Q: What does PBEsol give for Ni3Al5 (space group P4/mmm, No. 123)?
A: The lattice constant a is 3.839 Å and the lattice constant c is 6.907 Å.

Task: estimate the PET-OMAD-S (machine-learned potential) result for the Ag2S(010) surface (space group Cmcm, No. 63) (10.4 Å thin film).
Answer: surface energy 0.2 J/m²

Task: estimate the LDA result for MgV2O6 (space group C2/m, No. 12).
Answer: computed widest gap near the Fermi level 2.433 eV and computed gap between filled and empty levels 2.433 eV

Q: What does PBE give for Al substituting for Ge in Ge3Hf3N8 (space group P-6) (1 in 6)?
A: The lattice constant a is 8.581 Å, the lattice constant c is 3.286 Å, the mean distance from the doped site to its 4 nearest neighbours is 1.911 Å and the change in volume per atom is 0.237 %.

Task: estimate the r2SCAN result for a neutral Nb vacancy (site 2 of 2) in Hf3TaNb2N6 (space group P3m1) (48-atom cell, from the pure elements) (remark: doubtful: it includes the strain energy of another functional's geometry).
Answer: formation energy 1.8 eV

Task: estimate the PET-MAD-S 1.6 (machine-learned potential) result for the Sc2SnO5(001) surface (space group Cmcm, No. 63) (10.4 Å thin film).
Answer: surface energy 1.5 J/m²

Task: estimate the r2SCAN result for Ag substituting for Au (next to 4 Au and 8 Pt) in Pt5Au3 (space group I4/mmm) (1 in 12).
Answer: density of states within about 0.4 eV of the Fermi level 0.814 states/eV per atom

Task: estimate the PBE result for a Cu_i⁰ center in NaLaOSe (space group R3m, No. 160) (28-atom simulation cell, with respect to the elemental phases).
Answer: formation energy 2.2 eV

Task: estimate the PBE result for a S_P center (3-fold site) in MoNiP (space group P-62m, No. 189) (substitution level 1/9).
Answer: lattice constant a 5.859 Å, lattice constant c 3.743 Å, mean distance from the doped site to its 3 nearest neighbours 2.238 Å and change in volume per atom -0.017 %

Q: What does PBEsol give for the MgNi2P(100) surface (space group Pnma, No. 62) (16.0 Å thin film)?
A: The work function is 3.5 eV.

Task: estimate the PET-OMAD-S+D3(BJ) (machine-learned potential) result for the Al4P2AsSb(010) surface (space group Cm, No. 8) (10.1 Å thin film).
Answer: surface energy 1.0 J/m²

Q: What does optB88-vdW give for the BaZnOS(100) surface (space group Cmcm, No. 63) (9.8 Å thin film) (remark: doubtful: it includes the strain energy of another functional's geometry)?
A: The surface energy is 1.1 J/m².